First-principles data

1. BaS2 (P63/mmc): HSE06+D3 magnetization M 0.00 μB per atom
2. Cs₂Sn₅Si₃B₁₆N₁₆F₂₄ (P1): HSE06 magnetization M 0.00 μB per atom
3. ScZr₄Os₅ (R3̄m): r²SCAN magnetization M 0.00 μB per atom
4. Gd₂Si₂O₇ (gadolinium pyrosilicate) (P2₁/c): r²SCAN (remark: the magnetic order is undecided) magnetization M 0.00 μB per atom
5. Hf2O (Pnnm): r²SCAN magnetization M 0.00 μB per atom
6. Ti₂CuAl₅ (P4/mmm): GGA-PBEsol magnetization M 0.00 μB per atom
7. K₂Cu₂(SeO₃)₃ (P2₁/c): r2SCAN+U magnetization M 0.00 μB per atom
8. CsSrSbO₃ (P2₁3): r²SCAN magnetization M 0.00 μB per atom
9. MgGa2SnO6 (R3): HSE06 magnetization M 0.00 μB per atom
10. Cs₆Cd₆Te₁₁ (P1): r2SCAN+rVV10 magnetization M 0.00 μB per atom
11. TiTa5C3N (P1): r²SCAN magnetization M 0.00 μB per atom
12. C14 WBe₂ (P6₃/mmc): r²SCAN magnetization M 0.00 μB per atom
13. RbPrS₂ (R3̄m): r2SCAN+rVV10 (remark: 4f moments left out) magnetization M 0.00 μB per atom
14. Rh₄AgP₁₂ (Im3̄): r2SCAN+rVV10 magnetization M 0.00 μB per atom
15. AuAlSeS (R3m): r²SCAN magnetization M 0.00 μB per atom
16. luzonite-type InGa₃P₄: r²SCAN magnetization M 0.00 μB per atom
17. Cs₂Cd₂ZnSnSb₄ (C222): HSE06 magnetization M 0.00 μB per atom
18. Ca2AuBi (Fm-3m): r2SCAN+rVV10 magnetization M 0.00 μB per atom
19. LiMgTi₂TaC₂O₃ (P6₃mc): r²SCAN magnetization M 0.00 μB per atom
20. MgCoGe (P4/nmm): GGA-PBEsol magnetization M 0.00 μB per atom
21. Be4Si2C5 (P-3m1): r²SCAN magnetization M 0.00 μB per atom
22. TlSiTe₃ (R3̄): r²SCAN magnetization M 0.00 μB per atom
23. MgPdO₃ (R3̄): r2SCAN+rVV10 magnetization M 0.00 μB per atom
24. Re₆OsIr (Pmm2): r²SCAN magnetization M 0.00 μB per atom